First-principles data

crystal	theory	remark	result
vanadium adatom on molybdenum (110)	transition-state theory on PBEsol with r²SCAN+rVV10's prefactor	the same calculation in r2SCAN+rVV10 missed its lab check on barriers; functionals disagree on its spin	rate per path of hopping in the easiest direction (25 °C) 360000 s⁻¹; rate per path of hopping in the easiest direction (100 °C) 8.9e+06 s⁻¹; rate per path of hopping in the easiest direction (250 °C) 3.5e+08 s⁻¹; rate per path of hopping in the easiest direction (400 °C) 2.7e+09 s⁻¹
lone Mn adatom on 3% biaxially compressed Rh(111)	transition-state theory on RPBE with PBEsol's prefactor	not checked against measurements; only a scale, as the barrier is under 3 kT	rate per path of hopping in the easiest direction (100 °C) 1.1e+11 s⁻¹; rate per path of hopping in the easiest direction (250 °C) 2.6e+11 s⁻¹; rate per path of hopping in the easiest direction (400 °C) 4.1e+11 s⁻¹